DFT results

tetragonal NiRhAs (P4/nmm) by PBE → crystal density 9.75 g cm⁻³, energy above the convex hull of competing phases -39 meV atom⁻¹, cohesive energy 4.88 eV per atom, N(EF) 0.16 per eV per atom [experiment: density 10.19 g/cm³ (zaccariniite, Cu2Sb type, calculated from X-ray cell)]
orthorhombic K2PdTe2 (Cmc21) by r²SCAN → magnetization M 0.0 μ_B/atom